Formula, Case, Method, "Hydrogen-hafnium distance in the transition-state geometry, for the bond that forms [Å]", "Silicon-fluorine distance in the transition-state geometry, for the bond that forms [Å]", "r(Si-H) at the TS, bond broken [Å]", "r(F-Hf) at the TS, bond broken [Å]", Minimum possible magnitude of the TS imaginary frequency [cm-1]
(100)-oriented HfF4 surface, "ligand transfer F* + SiHCl(CH3)2 → H* + SiFCl(CH3)2, which hands H to a top Hf atom (originally bonded to 6 F), periodic surface cell, 1.52 nm² in area", r2SCAN+rVV10, 1.91, 1.87, 1.89, 2.05, 102